r²SCAN run on triclinic BaCu₂SiSeS₃ (space group P1) finished: average electron effective mass = 0.42 m_0
r2SCAN+U run on trigonal KPbMoF₆ (space group P-31c) finished: average electron effective mass = 3.80 m_0
r2SCAN+rVV10 run on rhombohedral NaNpSe₂ (space group R-3m) finished: average electron effective mass = 0.40 m_0
r²SCAN run on monoclinic AgP₂ (space group P2₁/c) finished: average electron effective mass = 0.46 m_0
r2SCAN+rVV10 run on monoclinic NbOIBr (space group C2) finished: average electron effective mass = 0.89 m_0
r2SCAN+rVV10 run on monoclinic C₆H₈Cl₂N₂Pt (space group P2/c) finished: average electron effective mass = 1.80 m_0
r²SCAN run on hexagonal RbNaTeO₄ (space group P6₃) finished: average electron effective mass = 0.64 m_0
r2SCAN+rVV10 run on Ta3SeIBr6 (space group P3m1) finished: average electron effective mass = 2.90 m_0
r²SCAN run on LiAgCl2 (space group P-4m2) finished: average electron effective mass = 0.45 m_0
r²SCAN run on monoclinic KHoSiS₄ (space group P2₁) finished: average electron effective mass = 1.40 m_0
r²SCAN run on hexagonal Ho₂OSeF₂ (space group P6₃/m) finished: average electron effective mass = 3.30 m_0
r²SCAN run on orthorhombic KCuZnF₆ (space group Imma) finished: average electron effective mass = 3.40 m_0
r2SCAN+rVV10 run on double perovskite Cs₂NaScCl₆ finished: average electron effective mass = 4.10 m_0
r²SCAN run on tetragonal CuAsO₄ (space group I4₁md) finished: average electron effective mass = 0.52 m_0
r2SCAN+rVV10 run on triclinic C₁₆H₁₄Cl₂N₄OZn (space group P-1) finished: average electron effective mass = 4.40 m_0
r2SCAN+rVV10 run on NaNb2PS10 (space group C2/c) finished: average electron effective mass = 11.00 m_0